Calculated properties

[DFT (r2SCAN)] Y3WO6(BO3) [P63]: energy above hull = 9 meV/atom, cohesive energy = 7.05 eV/atom, density = 6.06 g/cm³, formation energy with spin-orbit coupling = -3.328 eV/atom
[DFT (r2SCAN)] EuAgW2O8 [C2/m], 151Eu Mössbauer effect: isomer shift against EuF3 (Eu) = 1.2 mm/s
[DFT (r2SCAN)] Ba7Pt(BO3)6 [R-3]: distance to the next valence band = 0.00 eV
[DFT (r2SCAN)] La2Pd4AgZn3 [P-4m2]: mean Bader basin volume (La) = 22.2 Å³, mean Bader basin volume (Pd) = 21.5 Å³, mean Bader basin volume (Ag) = 20.1 Å³, mean Bader basin volume (Zn) = 15.1 Å³
[DFT (r2SCAN)] SrTb2S4 [Pnma]: electron mass (along b) = 0.33 m_e, electron mass (along c) = 0.68 m_e, electron mass (along a) = 1.1 m_e
[r²SCAN+rVV10] KTcH2F8 [P-1]: electron mass (at 11° from the normal to the bc plane) = 45 m_e
[DFT (r2SCAN)] Ni5CuZn3 [P-62m]: volume = 11 Å³ per atom
[r²SCAN+U] Cs2TlNpCl6 [Pmmn]: energy above hull = 34 meV/atom, density = 3.87 g/cm³